First-principles data

At the r²SCAN+rVV10 level, OsClF3 (P-1) shows a hole mass m_h at 10 degrees from [01−1] of 16 m_e. According to r²SCAN, Sc4SrSi5O17 (P21/m) has a m_h* (2° from a) of 5.9 m_e, a b-axis hole effective mass of 8.8 m_e and a hole eff. mass (2° from ab-plane normal) of 17 m_e.